According to DFT (r2SCAN), VTi$_5$C$_3$ [Cmmm] has an elastic stiffness C11 of 396 GPa, an elastic stiffness C12 of 83.2 GPa, an elastic stiffness C13 of 109 GPa, an elastic stiffness C22 of 410 GPa, an elastic stiffness C23 of 106 GPa and an elastic stiffness C33 of 394 GPa.
At the DFT (r2SCAN) level, Ce2Ni2Zn [Immm] shows a relative change in magnetic moment per unit volumetric strain, (dM/M)/(dV/V) of 4.69 and an inverse volume compressibility of 64.9 GPa.
At the DFT (r2SCAN) level, ZrHfBa$_2$N$_4$ [P4mm] shows a conduction-band effective mass of 0.34 m_e.
At the r²SCAN shifted to the HSE06 gap level, LiY(CO3)2 [C2/c] shows a threshold energy for direct absorption of 1 per micrometer of 7.09 eV, a computed excess of the optical onset over the energy gap of 0.31 eV, a threshold energy for direct absorption of 10 per micrometer of 7.66 eV, an α at 589 nm (direct transitions only) of 0.00 per μm and an ideal PCE at 0.5 μm absorber thickness (direct transitions only) of 0.0 %.
According to DFT (r2SCAN), Ti$_4$PN$_2$ [Cmcm] has an average Ti Bader charge of 1.42 e, an average P Bader charge of -1.89 e and an average N Bader charge of -1.89 e.
According to DFT (r2SCAN), Al$_2$InRhSc$_3$Ge$_2$ [Amm2] has an Al-site V$_{zz}$ of -2.84 ×10²¹ V/m², a (V$_{xx}$ − V$_{yy}$)/V$_{zz}$ at the Al site of 0.53, a size of the Al NMR quadrupolar coupling C$_Q$ of 10.1 MHz, a highest nuclear quadrupole resonance frequency of aluminum of 2.88 MHz, a Ge-site V$_{zz}$ of -6.39 ×10²¹ V/m² and a (V$_{xx}$ − V$_{yy}$)/V$_{zz}$ at the Ge site of 0.55.
At the DFT (r2SCAN) level, GaMgLa [P-62m] shows an ε′(633 nm) of -5.4 and an absorptive part ε$_2$ of the complex permittivity for 633 nm light of 29.
At the DFT (r2SCAN) level, Sr2HfIrO6 [Fm-3m] shows a net magnetic moment μ of 0.10 μB per atom.